Within r2SCAN, CsDyS$_{2}$ (P6$_{3}$/mmc) is found to have a bulk modulus of 46 GPa.

Within r2SCAN, TaMo8 (I4/mmm) is found to have a bulk modulus of 266 GPa.

Ba$_{2}$CdSe$_{3}$ (Pnma) was studied in r²SCAN+rVV10, where its bulk modulus equals 41 GPa.

CaV$_{4}$O$_{6}$ (P2$_{1}$/m) was studied in r²SCAN+U, where its bulk modulus equals 175 GPa.